formula	symmetry	case	functional	remark	result
otherwise H-covered 4H-SiC(0001) with bilayer steps	-	reaction SiH4(g) → SiH3* + H* (dissociative adsorption; SiH3 goes to the C atom and H to the Si atom) at an atom of a step's edge and a top atom bonded to it (bare C and bare Si), 2.62 nm² cell	r2SCAN+rVV10	not checked against measurements	reactant adsorption energy (negative if bound) -0.47 eV; reaction energy relative to the separated reactants -2.65 eV
C (carbon)	Fd-3m, no. 227	substitutional Mo impurity (MoC), spin state with total moment 0 μB for defect charge +2 and 1 μB for defect charge +1	r²SCAN	a lower electronic state was found; one charge would lose its carrier to a band; such energies were too low in their lab check	E_em for electron capture at q = +2 (vertical, if radiative) 4.02 eV; vertical photoionization energy for hole emission from charge state +2 0.34 eV